Within GFN1-xTB (tight binding), a neutral S-site vacancy (site 5 of 5) in Nb2W2S5Se3 in Cm (24-atom cell) (remark: doubtful: it relaxed to a cell whose proportions differ from the given one's by over 8%) is found to have a density of electronic states g(E) within roughly 0.4 eV on either side of the Fermi level of 0.529 states/eV per atom.
Sc3CoIn2 (110) in P4/mmm (4.5 Å film) was studied in vdW-DF2 (remark: doubtful: it includes the strain energy of another functional's geometry), where its surface energy per unit area equals 0.97 J/m^2.
FrAuSe in Cmcm was studied in revPBE0, where its calculated largest spacing between adjacent energy levels near the Fermi level equals 3.208 eV and its calculated occupied-unoccupied gap equals 3.208 eV.
A Fe substitutional on Al in gamma-titanium aluminide (12.5% Fe) was studied in DFT-r2SCAN, where its spin polarization near E_F equals -7.88 %, its net μ_spin per cell equals 5.1 Bohr magnetons and its highest spin moment of any atom equals 2.462 Bohr magnetons.
A neutral Zr-site vacancy (11-fold site) in Zr6Al2P in P-62m (27-atom cell) was studied in HISS+SOC, where its density of electronic states g(E) within roughly 0.4 eV on either side of the Fermi level equals 0.581 states/eV per atom.
CaCoMnGe2 (100) in I-4m2 (7.9 Å film) was studied in DFT (LDA), where its calculated energy band gap equals 0.00 eV.
BaCuAlSi2 (100) in I-4m2 (8.7 Å film) was studied in DFT-r2SCAN, where its calculated energy band gap equals 0.00 eV.
Within MACE-MPA-0 (machine-learned potential), Y4Ga2SnGe3 in Cm is found to have an E_form of -0.70 eV/atom.
Within DFT-HSE06, Mg5In2Ga in I4/mmm (remark: doubtful: it includes the strain energy of another functional's geometry) is found to have an E_form of -0.09 eV/atom.
Si substituting for In in InNbO4 in P2/c (1 in 4) was studied in DFT-HSE06 (remark: doubtful: a hybrid seldom loses a moment, so this one has probably kept a false state from its start), where its calculated largest spacing between adjacent energy levels near the Fermi level equals 4.301 eV, its calculated occupied-unoccupied gap equals 0.000 eV, its net μ_spin per cell equals 0.001 Bohr magnetons and its highest spin moment of any atom equals 0.007 Bohr magnetons.
Within HISS+SOC, Mg3Cd3S2Te4 in P1 is found to have a calculated largest spacing between adjacent energy levels near the Fermi level of 2.103 eV and a calculated occupied-unoccupied gap of 2.103 eV.
Ag5Cu3 in R3m was studied in EAM (force field) (remark: without LO-TO splitting), where its highest optical phonon frequency at Γ equals 239 cm-1.